DFT results

| Crystal | Space group | System | Functional | Remark | Result |
|---|---|---|---|---|---|
| C10H10O4Te2 | P-1, triclinic | at 0.5 GPa | HSE06+D3 | - | calculated Eg^dir 3.650 eV; hole effective mass (harmonic mean over directions) 1.139 m_e |
| CoPtPd2 | Pmmm, orthorhombic | - | HSEsol | - | average volume per atom 14.1 A^3/atom |
| YSc4Ru5 | P4/mmm, tetragonal | - | r²SCAN | doubtful | DOS within ~0.2 eV of EF 0.864 states/eV per atom |
| TeAsI | P3m1, trigonal | - | DD-r2SCANH | - | calculated Eg^dir 1.505 eV |